{"compound": "CsSrBr3 (cesium strontium bromide)", "space_group": "#161", "system": "(11-20) surface, 16.7 Å film", "method": "PBEsol", "specific surface energy [J/m2]": 0.20}